Crystal & Space group & Case & lab value & Theory & Result \\
\hline
CaO6SnTe & P312 & - & - & r²SCAN & net spin moment 0.00 μB/atom \\
ordered Sr0.25Ca0.75Mn2O4 & Pm & - & - & HSE06 & theoretical energy gap 3.19 eV \\
Ge2NaORu2Zr2 & P4/nmm & - & - & a learned potential, on a structure that the potential relaxed and DFT didn't & volume after relaxation with a machine-learning interatomic potential instead of DFT 17.01 A^3/atom; MLFF formation energy E_form of the MLFF-optimised structure without DFT re-optimisation -1.095 eV per atom; ML-potential decomposition energy (negative if stable, structure relaxed by the potential and not by DFT) 190 meV/atom \\
Ga2Lu3O18ScSr9 & P-3c1 & gap: HSE06, wavelength: 589, thickness: 500 & - & r2SCAN with independent particles and HSE06's gap & spread in the absorption edge across light polarizations 0.09 eV; abs. coeff. (589 nm) 0.00 per μm; theoretical maximum solar cell efficiency for a film 500 nm thick 0.0 %; electronic contribution to the relative permittivity at the independent-particle level 3.64; Abbe coefficient 40.5 \\
CaCu5-type Cu5Sr & P6/mmm & (10-10)-oriented surface & - & r²SCAN & r2SCAN E_ads(NH3, molecular) -0.67 eV \\
Cr4HfLa11N20 & P4 & - & - & r²SCAN & mean atomic volume 14.9 A^3/atom \\
LaPt2Si2 & P4/nmm & - & - & r²SCAN & mean atomic volume 18.3 A^3/atom \\
CrSn2O4(PO4)2 & P21/c & - & - & r2SCAN+rVV10 & mean atomic volume 13.1 A^3/atom \\
Al2BiFO5Pb & P4_2/m & - & - & r²SCAN & E_form -2.42 eV per atom \\
C2TeY2 & C2/m & - & - & r²SCAN & density ρ 5.48 g cm⁻³; energy relative to competing phases 19 meV/atom; cohesion energy 6.08 eV per atom; density of states at the Fermi level 0.35 per eV per atom \\
Ac4Be3O9 & P21 & - & - & r²SCAN & shear modulus 55 GPa; Young's modulus E 139 GPa \\
ordered MoTe1.5Se0.5 & R3m & - & - & r2SCAN+rVV10 & shear modulus 29 GPa; Young's modulus E 70 GPa \\
S2SnTa & P6_3/mmc & - & density = 7.31 g/cm³ (density from cell, neutron powder diffraction) & r2SCAN+rVV10 & density ρ 7.29 g cm⁻³; energy relative to competing phases -19 meV/atom; cohesion energy 5.46 eV per atom; density of states at the Fermi level 0.24 per eV per atom \\
LiTaAl2 & P4/mmm & (311) surface & - & r²SCAN & electron work function 3.95 eV \\
LaPd3Si & Imma & (110)-oriented surface & - & r²SCAN & electron work function 3.98 eV \\
Sc2ZrMoN4 & Pmmn & (111) surface & - & r²SCAN & surface formation energy 2.43 J/m^2 \\
AgCu2O4 & C2/m & double counting: following, kelvin: 600 & - & r2SCAN+DMFT at 600 K, paramagnetic & paramagnetic DMFT band gap 0.0 eV \\
Bi3Sr4 & I-43d & (310)-oriented surface & - & r2SCAN+rVV10 & surface formation energy 0.64 J/m^2 \\
B2MgSi & P4_2/mmc & (211)-oriented surface & - & r²SCAN & electron work function 3.13 eV \\
MoO28PaTa3Y11 & P2 & - & - & r²SCAN & incompressibility 159 GPa \\
Hf2NNaS2 & P-3m1 & (01-11)-oriented surface & - & r²SCAN & surface formation energy 0.95 J/m^2 \\
Cs2Cu2HgS2Se & Pmma & - & - & r2SCAN+rVV10 & net spin moment 0.00 μB/atom \\
FN4SiY3 & I4/mcm & - & - & r²SCAN & theoretical energy gap 2.32 eV \\
Au2Ir3Te9 & Cmcm & - & - & r²SCAN & E_form -0.12 eV per atom \\